r2SCAN on HSE06 geometries predicts that the Fe_Ga-S_N associate in alpha-gallium nitride (charge 0, spin 2, about Cs symmetry, nucleus: Ga with 4 N at 1.91 to 1.97 Å, 3.15 Å from the atom with the most spin, mean of 2 alike) has an e²qQ/h for ⁶⁹Ga of -9.35 MHz and a Voronoi spin population of the atom of 0.009 electrons.